According to r2SCAN+rVV10 with HSE06 band edges, B on Ge's site in In2GeSe in I-42d has an E(0/−) - E_VBM of 0.04 eV and an E_CBM - E(0/−) of 0.45 eV. At the hybrid DFT (HSE06) level, the point defect Cr_{Si} in monoclinic barium disilicate (Wyckoff site 8f, x = 0.07, y = 0.11, z = 0.77) shows an E(−/2−) - E_VBM of 5.79 eV and an E_CBM - E(−/2−) of 0.79 eV.